Formula & Symmetry & Case & Method & Remark & Result \\
\hline
zinc-blende ZnSe & F-43m & Ir on Zn's site & r²SCAN with HSE06 band edges & - & zero phonon line (electron capture at charge +1) 1.62 eV; relaxation energy (electron capture at charge +1) 0.23 eV; mean phonon energy (electron capture at charge +1) 23 meV; lower bound on the Huang Rhys factor (electron capture at charge +1) 9.8; classical barrier to nonradiative capture (electron capture at charge +1) 2.12 eV; emission width at 300 K (electron capture at charge +1) 0.26 eV \\
zinc-blende CdS & F-43m & interstitial Pd & hybrid DFT (HSE06) & a lower state may be missing; this method missed its lab check on levels & zero phonon line (electron capture at charge +1) 1.17 eV; relaxation energy (electron capture at charge +1) 0.42 eV; mean phonon energy (electron capture at charge +1) 27 meV; lower bound on the Huang Rhys factor (electron capture at charge +1) 15.3; classical barrier to nonradiative capture (electron capture at charge +1) 0.34 eV; emission peak if radiative (electron capture at charge +1) 0.75 eV \\
Ga7AlAs8 & F-43m & Nb on Al's site, an ordered alloy & DD-RSH-CAM & - & zero phonon line (electron capture at charge +1) 1.39 eV; relaxation energy (electron capture at charge +1) 0.11 eV; mean phonon energy (electron capture at charge +1) 28 meV; lower bound on the Huang Rhys factor (electron capture at charge +1) 4.0; classical barrier to nonradiative capture (electron capture at charge +1) 3.71 eV; emission peak if radiative (electron capture at charge +1) 1.28 eV \\
tetragonal MgF2 & - & Mn at the Mg position (Mn(Mg)) & hybrid DFT (HSE06) & this method missed its lab check on levels & zero phonon line (electron capture at charge +1) 5.96 eV; relaxation energy (electron capture at charge +1) 2.48 eV; mean phonon energy (electron capture at charge +1) 71 meV; lower bound on the Huang Rhys factor (electron capture at charge +1) 35.1; classical barrier to nonradiative capture (electron capture at charge +1) 1.22 eV; emission peak if radiative (electron capture at charge +1) 3.48 eV \\
Al4Sb3As & P-43m & Ge at the Al position (Ge(Al)), atomically ordered alloy & hybrid DFT (HSE06) & a lower state may be missing; a charge may not be stable; this method missed its lab check on levels & zero phonon line (hole capture at charge 0) 1.20 eV; relaxation energy (hole capture at charge 0) 0.16 eV; mean phonon energy (hole capture at charge 0) 26 meV; lower bound on the Huang Rhys factor (hole capture at charge 0) 6.1; classical barrier to nonradiative capture (hole capture at charge 0) 1.76 eV; emission peak if radiative (hole capture at charge 0) 1.05 eV \\
Si2CN4 & Aea2 & Fe at the C position (Fe(C)) & hybrid DFT (HSE06) & this method missed its lab check on levels & zero phonon line (hole capture at charge -1) 2.90 eV; relaxation energy (hole capture at charge -1) 0.79 eV; mean phonon energy (hole capture at charge -1) 94 meV; lower bound on the Huang Rhys factor (hole capture at charge -1) 8.4; classical barrier to nonradiative capture (hole capture at charge -1) 1.40 eV; emission peak if radiative (hole capture at charge -1) 2.11 eV \\
rhombohedral YOF & R-3m & Rh on Y's site & r²SCAN with HSE06 band edges & - & zero phonon line (electron capture at charge 0) 3.72 eV; relaxation energy (electron capture at charge 0) 1.86 eV; mean phonon energy (electron capture at charge 0) 44 meV; classical barrier to nonradiative capture (electron capture at charge 0) 0.47 eV; emission width at 300 K (electron capture at charge 0) 0.81 eV \\
wurtzite BeO & P63mc & interstitial Cr & hybrid DFT (HSE06) & a lower state may be missing; this method missed its lab check on levels & zero phonon line (hole capture at charge +1) 5.15 eV; relaxation energy (hole capture at charge +1) 1.45 eV; mean phonon energy (hole capture at charge +1) 108 meV; lower bound on the Huang Rhys factor (hole capture at charge +1) 13.4; classical barrier to nonradiative capture (hole capture at charge +1) 2.37 eV; emission peak if radiative (hole capture at charge +1) 3.70 eV \\